Calculated properties

Formula	System	Theory	Remark	Binding energy of the reactant to the surface (negative if bound) [eV]
α-cristobalite SiO2(101) at a hydroxyl coverage of 4.9 nm⁻² (one OH per silanol Si)	reaction Zn-O-H* + InMe3 → Zn-O-InMe2* + CH4 (next cycle's ligand exchange; following O-H* + ZnMe2 → O-ZnMe* + CH4 and then O-ZnMe* + H2O → O-Zn(OH)* + CH4; the grafted Zn is bonded to one O and one OH of the surface), 1.63 nm² cell	rev-vdW-DF2//r2SCAN+rVV10	not checked against measurements	-0.85